Calculated properties

Within DFT (PBEsol), KInSi (space group P-6m2) is found to have a G_H of 18.84 GPa, a polycrystalline Young's modulus (Hill) of 46.43 GPa, a C11 of 95.86 GPa, a C12 of 32.04 GPa, a C13 of 3.50 GPa and a C33 of 34.36 GPa. Within DFT (PBEsol), PbSn4S5 (space group R-3m) is found to have a G_H of 33.47 GPa, a polycrystalline Young's modulus (Hill) of 84.86 GPa, a C11 of 103.4 GPa, a C12 of 31.15 GPa, a C13 of 47.93 GPa and a C33 of 87.29 GPa. ZrVSb (space group #139) was studied in SevenNet-l3i5 (machine-learned potential), where its G_H equals 47.56 GPa, its polycrystalline Young's modulus (Hill) equals 128.4 GPa, its C11 equals 171.1 GPa, its C12 equals 120.1 GPa, its C13 equals 116.1 GPa and its C33 equals 260.0 GPa. Within PET-MAD-S 1.6 (machine-learned potential), YAgZnAl₂ (space group #107) is found to have a G_H of 35.49 GPa, a polycrystalline Young's modulus (Hill) of 93.31 GPa, a C11 of 121.1 GPa, a C12 of 51.25 GPa, a C13 of 75.65 GPa and a C33 of 109.0 GPa. Cd2Si2PSb3 (space group C2) was studied in MACE-MPA-0 (machine-learned potential), where its G_H equals 15.21 GPa, its polycrystalline Young's modulus (Hill) equals 41.00 GPa, its ν (Hill average) equals 0.348, its speed of sound (longitudinal, polycrystalline) equals 3.632 km s⁻¹, its transverse wave speed c_T in a polycrystalline solid equals 1.753 km s⁻¹ and its elastic Debye temperature θ_D equals 192.3 K. Within MACE-MPA-0 (machine-learned potential), PtNiSi (space group #131) is found to have a G_H of 51.87 GPa, a polycrystalline Young's modulus (Hill) of 141.6 GPa, a C11 of 243.8 GPa, a C12 of 135.4 GPa, a C13 of 143.4 GPa and a C33 of 238.0 GPa. Within PET-OMat-S (machine-learned potential), BaNiZnAl2 (space group I4mm) is found to have a G_H of 19.69 GPa, a polycrystalline Young's modulus (Hill) of 51.74 GPa, a C11 of 74.03 GPa, a C12 of 31.32 GPa, a C13 of 38.01 GPa and a C33 of 55.85 GPa. Pb₃SnO (space group #221) was studied in MACE-MPA-0 (machine-learned potential), where its G_H equals 17.32 GPa, its polycrystalline Young's modulus (Hill) equals 47.68 GPa, its C11 equals 98.31 GPa, its C12 equals 47.20 GPa, its C44 equals 13.29 GPa and its ν (Hill average) equals 0.376. Within DFT (PBEsol), CaScRh₂ (space group #123) is found to have a G_H of 43.60 GPa, a polycrystalline Young's modulus (Hill) of 114.8 GPa, a C11 of 172.6 GPa, a C12 of 72.69 GPa, a C13 of 73.68 GPa and a C33 of 152.8 GPa. ordered SnS₀.₂₅Se₀.₅Te₀.₂₅ (space group #160) was studied in PET-MAD-S 1.6 (machine-learned potential), where its G_H equals 15.64 GPa, its polycrystalline Young's modulus (Hill) equals 39.70 GPa, its C11 equals 69.92 GPa, its C12 equals 22.45 GPa, its C13 equals 23.13 GPa and its C33 equals 23.98 GPa. BGaAl₃As₅ (space group #44) was studied in SevenNet-0 (machine-learned potential), where its G_H equals 31.21 GPa, its polycrystalline Young's modulus (Hill) equals 81.07 GPa, its ν (Hill average) equals 0.299, its calculated Vickers hardness (empirical relation) equals 4.713 GPa, its speed of sound (longitudinal, polycrystalline) equals 5.113 km s⁻¹ and its transverse wave speed c_T in a polycrystalline solid equals 2.739 km s⁻¹. HfNb₂Mo₃ (space group #123) was studied in PET-OMAD-S (machine-learned potential), where its G_H equals 42.98 GPa, its polycrystalline Young's modulus (Hill) equals 119.2 GPa, its C11 equals 271.0 GPa, its C12 equals 134.4 GPa, its C13 equals 129.2 GPa and its C33 equals 261.1 GPa.